DFT results

r²SCAN+D4 predicts that a neutral vacant Al site ($\mathrm{Va_{Al}}$) in Al$_4$SbAs$_3$ in No. 111 (under +1.5% of biaxial strain in the (001) plane, 64-atom cell, from the pure elements) (remark: doubtful: it includes the strain energy of another functional's geometry) has a defect formation energy of 4.0 eV.
PBE+D3 predicts that a neutral vacant S site ($\mathrm{Va_{S}}$) (site 3 of 3) in Zn$_2$SSe in No. 156 (36-atom cell, from the pure elements) (remark: doubtful: it includes the strain energy of another functional's geometry) has a defect formation energy of 3.9 eV.
MACE-MPA-0 (machine-learned potential) predicts that a neutral interstitial Cu atom ($\mathrm{Cu_{i}}$) in rhombohedral Al$_4$C$_3$ (28-atom cell, C-rich) has a defect formation energy of 2.3 eV.
PET-OMat-S (machine-learned potential) gives a neutral vacant Ga site ($\mathrm{Va_{Ga}}$) (site 2 of 2) in Ga$_2$AlSb$_3$ in No. 156 (24-atom cell, from the pure elements) a defect formation energy of 2.1 eV.
GGA-PBEsol predicts that a neutral O vacancy (next to 2 W) in WO3 in P4/nmm (under -1% of biaxial strain in the (001) plane, 32-atom cell, O-rich) has a defect formation energy of 3.9 eV.
r2SCAN meta-GGA predicts that a neutral O vacancy in Na3VO4 in I-42m (under +2.4% of biaxial strain in the (001) plane, 32-atom cell, from the pure elements) (remark: doubtful: it includes the strain energy of another functional's geometry) has a defect formation energy of 5.2 eV.
SevenNet-0 (machine-learned potential) predicts that a neutral vacant As site ($\mathrm{Va_{As}}$) (next to 3 Al and 1 In) in In$_2$Al$_4$P$_3$As$_3$ in No. 8 (36-atom cell, from the pure elements) has a defect formation energy of 2.8 eV.
SevenNet-l3i5 (machine-learned potential) gives a neutral B-on-Ga antisite ($\mathrm{B_{Ga}}$) in GaBNSb in No. 160 (28-atom cell, from the pure elements) (remark: doubtful: it includes the strain energy of another functional's geometry) a defect formation energy of 0.8 eV.